Calculated properties

According to PET-OMat-S (machine-learned potential), Al₅PAsSb₃ (R3m) has a formation energy of -0.25 eV/atom. According to PET-OMAD-S (machine-learned potential), InTlCu₂Se₄ (I-4) has a formation energy of -0.30 eV/atom. At the LDA level, CoPdSi2 (P21) shows a formation energy of -0.54 eV/atom. At the LDA level, Li2CO3 (C2/m) (remark: doubtful: it includes the strain energy of another functional's geometry) shows a formation energy of -2.04 eV/atom. In experiments on Li2CO3 (monoclinic, C2/c), the formation enthalpy is -1215 kJ/mol (298 K). According to MS2, β-CuCl (remark: doubtful: it includes the strain energy of another functional's geometry) has a formation energy of -0.28 eV/atom. Measurements on CuCl (F-43m) find a formation enthalpy of -137.2 kJ/mol. According to PBE, NbCuO₃ (C2/m) has a formation energy of -1.94 eV/atom. At the PET-OMAD-S (machine-learned potential) level, GaAlNAs (P1) shows a formation energy of -0.33 eV/atom. According to LDA, ordered Ta₀.₅Nb₀.₅N (P4/mmm) (remark: doubtful: it includes the strain energy of another functional's geometry) has a formation energy of -1.34 eV/atom. At the MACE-MPA-0 (machine-learned potential) level, TaScCO (P-6m2) shows a formation energy of -1.57 eV/atom. At the PBE+U level, KAg7Mn2O6 (C2/m) shows a formation energy of -0.75 eV/atom. At the r2SCAN level, Cd₆SnSeTe₆ (Cm) (remark: doubtful: it includes the strain energy of another functional's geometry) shows a formation energy of -0.41 eV/atom. At the PBEsol level, CPb₂O₆ (C2) shows a formation energy of -0.92 eV/atom. At the MACE-MPA-0 (machine-learned potential) level, TlAgSr₂O₄ (P4/mmm) shows a formation energy of -1.55 eV/atom. According to PBE, AgScO₂ (R3m) has a formation energy of -2.18 eV/atom. According to PET-MAD-S 1.6 (machine-learned potential), AlNa₂BC₂ (P-6m2) has a formation energy of 0.25 eV/atom. At the SevenNet-l3i5 (machine-learned potential) level, HfTe₂ (Fd-3m) shows a formation energy of -0.81 eV/atom.